With r2SCAN meta-GGA, we obtain for B2CaS4 (space group Pbcn) a root-mean-square displacement of calcium atoms along a at 298 K of 0.140 angstrom, a u_rms(Ca) along b at 298 K of 0.163 angstrom, a u_rms of Ca along c at 298 K of 0.142 angstrom, a root-mean-square displacement of boron atoms along a at 298 K of 0.105 angstrom, a u_rms(B) along b at 298 K of 0.103 angstrom and a u_rms of B along c at 298 K of 0.146 angstrom.
Calculations on SrCaAl2Si2N6 (space group P1) with r2SCAN meta-GGA (remark: signs depend on the cell's orientation) yield an electronic contribution to the Pockels coefficient r11 of -0.68 pm/V, an electronic contribution to the Pockels coefficient r13 of -0.14 pm/V, an electronic contribution to the Pockels coefficient r31 of 0.21 pm/V, an electronic contribution to the Pockels coefficient r51 of -0.14 pm/V, an electronic contribution to the Pockels coefficient r53 of 0.21 pm/V and an electronic contribution to the Pockels coefficient r52 of 0.03 pm/V.